Computed values

SrLa2O4 (C2/m) | rVV10 | bulk modulus 51 GPa